DFT results

At the MS-PBEl level, the (111) surface of magnesium gallium nitride Mg<sub>6</sub>Ga<sub>2</sub>N (Fm-3m) (14.9 Å thick film) shows a density of states within about 0.2 eV of the Fermi level of 0.441 states/eV per atom. At the GW (G0W0@HSE06) level, O1-nickel dioxide (P-3m1) shows a calculated widest gap near the Fermi level of 2.767 eV and a calculated gap between filled and empty levels of 2.767 eV. At the SevenNet-l3i5 (machine-learned potential) level, the (11-20) surface of intermetallic NiCu<sub>3</sub>Al (R3m) (7.8 Å thick film) shows a surface energy of 1.65 J/m2. According to HSE12+SOC, Y3Au2Ga (P4/mmm) has a calculated band gap of 0.00 eV. According to PBEsol, vacancy-ordered double perovskite rubidium hexabromostannate (Fm-3m) has a birefringence (extraordinary less ordinary index) of 0.000. At the PBEsol level, a slab model of the (10-10) surface of rubidium oxide (~14 Å thick, outermost Rb replaced by Na) shows an ionization potential of 2.87 eV. According to rev-vdW-DF2, the (11-20) surface of potassium strontium antimonide KSrSb (P6<sub>3</sub>/mmc) (11.5 Å thick film) has an electron affinity of 2.96 eV. According to r²SCAN+D3(BJ), a neutral V<sub>Pb</sub> center in lanthanum lead chloride La<sub>2</sub>PbCl<sub>2</sub> (P-3m1) (simulation box of 30 atoms) has a mean outward shift of the defect site's first shell of neighbours of 0.139 Å and a largest shift of a host atom of 0.175 Å. According to r²SCAN+rVV10, a F<sub>N</sub> center (6-fold site) in h-ditungsten trinitride (with 4.17% fluorine) has a density of states within about 0.4 eV of the Fermi level of 0.332 states/eV per atom. At the r2SCAN level, a K<sub>Na</sub> center (4-fold site) in intermetallic Na<sub>10</sub>SrSn<sub>12</sub> (I-43m) (1 in every 20 substituted) shows a substitution energy of -0.07 eV. According to BEEF-vdW, the lanthanum cobalt bismuth antimonide La<sub>4</sub>CoBiSb (Amm2) has a formation energy of -0.64 eV/atom. According to r2SCAN, Pb4Cd2TeSe5 (C2) has a volume of 28.3 Å³/atom. At the PET-OMat-S (machine-learned potential) level, a neutral La<sub>Y</sub> center in intermetallic La<sub>3</sub>YGa<sub>4</sub> (P4/mmm) (32-site supercell, all Δμ = 0 relative to the elemental phases) shows a formation energy of 0.12 eV. According to SCAN+rVV10, a slab model of the (010) surface of scandium hafnium carbide ScHf<sub>5</sub>C<sub>6</sub> (roughly 10 Å in thickness, a {110} face of the cubic parent, outermost hafnium substituted with tantalum) has a work function of 4.58 eV. According to HSE12s+SOC, a slab model of the (001) surface of thorium monocarbide (approximately 8 Å thick) has a calculated band gap of 0.00 eV. At the r²SCAN+D3(BJ) level, a nanosheet of B<sub>7</sub>N<sub>4</sub>P<sub>3</sub> (Cm) (1L) shows an electron affinity of 2.88 eV. At the LDA level, a Nb<sub>Si</sub> center (site 1 of 2) in silica (C2/c) (1 in every 18 substituted) (remark: doubtful: it includes the strain energy of another functional's geometry) shows a substitution energy of 3.00 eV. At the sX-LDA level, the (110) surface of Sr2Zn3 (Cmce) (9.9 Å film) shows a calculated band gap of 0.00 eV. According to LDA, the (100) surface of intermetallic Ag<sub>5</sub>Sn (Cmmm) (8.4 Å thick film) has a density of states within about 0.2 eV of the Fermi level of 0.292 states/eV per atom. At the HSE12 level, Zr substituting for Mg (3-fold site) in Mg3BN3 (P63/mmc) (1 in 18) (remark: doubtful: the moment doesn't fit the electron count, so bands are partly filled on this k-mesh) shows a calculated widest gap near the Fermi level of 1.682 eV, a calculated gap between filled and empty levels of 0.000 eV, a net spin moment of the cell of 1 μB and a largest spin moment on one atom of 0.332 μB. At the r²SCAN+SOC level, the (111) surface of lanthanum indium nitride La<sub>6</sub>In<sub>2</sub>N (Fm-3m) (11.6 Å thick film) shows a surface energy of 0.80 J/m2. At the optB88-vdW level, a Nb<sub>Ti</sub> center in ordered Hf<sub>0.6</sub>Ti<sub>0.4</sub>C (C2/m) (1 in every 6 substituted) shows a density of states within about 0.4 eV of the Fermi level of 0.166 states/eV per atom. According to HSE06, the (110) surface of ordered RbCl<sub>0.8</sub>I<sub>0.2</sub> (I4/mmm) (10.1 Å thick film) has a calculated band gap of 5.08 eV. At the HSE06 level, the (100) surface of beryllium zinc sulfide BeZn<sub>4</sub>S<sub>5</sub> (I-4m2) (3.7 Å thick film) shows a calculated smallest direct gap of 4.076 eV. According to DSH, K2NiF4-type dicalcium silicate has a calculated widest gap near the Fermi level of 8.018 eV and a calculated gap between filled and empty levels of 8.018 eV. At the HISS level, a sheet of YPSe4 (P-1) (1 layer) shows an ionization potential of 7.00 eV. According to PBEsol, an O<sub>P</sub> center in barium copper phosphide BaCu<sub>2</sub>P<sub>4</sub> (Fddd) (1 in every 24 substituted) has a density of states within about 0.4 eV of the Fermi level of 0.185 states/eV per atom. At the HSE06 level, a Sb<sub>Te</sub> center in Cu<sub>3</sub>NbSe<sub>3</sub>Te (R3m) (1 in every 4 substituted) (remark: doubtful: it includes the strain energy of another functional's geometry) shows a substitution energy of 2.00 eV. According to SCAN+rVV10, the (11-20) surface of SrLaAsS (R3m) (6.5 Å thick film) has an ionization potential of 3.58 eV. At the r2SCAN level, Zr4Os (P-1) shows a density of states within about 0.4 eV of the Fermi level of 1.013 states/eV per atom, a shear modulus (Hill average) of 52.89 GPa, a Young's modulus (Hill average) of 137.5 GPa, a Poisson's ratio (Hill average) of 0.300, a longitudinal speed of sound in a polycrystal of 4.574 km/s and a transverse speed of sound in a polycrystal of 2.444 km/s. According to optB88-vdW, the indium tin telluride In<sub>4</sub>SnTe<sub>5</sub> (I4/mmm) (remark: doubtful: it includes the strain energy of another functional's geometry) has a formation energy of -0.31 eV/atom. At the r2SCAN level, antimony telluride (Fdd2) (remark: doubtful: it relaxed to a cell whose proportions differ from the given one's by over 8%) shows a formation energy of -0.04 eV/atom. Measurements on Sb2Te3 (rhombohedral, R-3m) find a formation enthalpy of -56.5 kJ/mol (298 K).